With r2SCAN+U, scaled to measurement, we obtain for CsTlMgSnO4 in R3c (ion: Mn2+) a Mn²⁺ emission energy (r2SCAN+U) of 2.58 eV. With r2SCAN+U, scaled to measurement, we obtain for Sr2CaF6 in I4/mmm, tetragonal (ion: Mn2+, site: Sr) a Mn²⁺ emission energy (r2SCAN+U) of 2.36 eV. With r2SCAN+U, scaled to measurement, we obtain for CaH4P2O8 in P-1, triclinic a Mn²⁺ emission energy (r2SCAN+U) of 2.08 eV. With r2SCAN+U, scaled to measurement, we obtain for MgZn2S3 in Cmc21, orthorhombic a Mn²⁺ emission energy (r2SCAN+U) of 2.33 eV. Calculations on ordered Mg0.8Zn0.2Se in R3m, rhombohedral with r2SCAN+U, scaled to measurement yield a Mn²⁺ emission energy (r2SCAN+U) of 2.34 eV. With r2SCAN+U, scaled to measurement, we obtain for ordered Mg0.75Zn0.25O in I4/mmm, tetragonal a Mn²⁺ emission energy (r2SCAN+U) of 1.68 eV. With r2SCAN+U, scaled to measurement, we obtain for TlCdClF2 in P4mm a Mn²⁺ emission energy (r2SCAN+U) of 2.13 eV. With r2SCAN+U, scaled to measurement, we obtain for LuZnBe(PO4)F4 in I-4m2 a Mn²⁺ emission energy (r2SCAN+U) of 2.47 eV.